PBEsol run on Y₆Rh₅Cu (#65), (010) facet, 14.3 Å thick film finished: work function φ = 3.46 eV
HSE06 run on Y₂GaTe (#63), (001) facet, 4.1 Å thick film finished: work function φ = 2.83 eV
r2SCAN run on Co₄InS₈ (#216), (001) facet, 4.8 Å thick film finished: work function φ = 5.34 eV
HSE06 run on FePd3Cu (Cmcm), (110) surface, 7.6 Å film finished: work function φ = 4.50 eV
MS-B86bl run on Ta₂Mn (#139), (001) facet, 9.7 Å thick film finished: work function φ = 4.23 eV
vdW-DF2 run on NbWSi2C4 (P3m1), (11-20) surface, 4.7 Å film finished: work function φ = 4.74 eV
r2SCAN+rVV10 run on CoSi (#62), (100) facet, 7.9 Å thick film finished: work function φ = 4.98 eV; vs experiment: CoSi (P213): work function 4.87 eV (polycrystal)
LDA run on TaIrNiZn (#119), (100) facet, 7.8 Å thick film finished: work function φ = 4.98 eV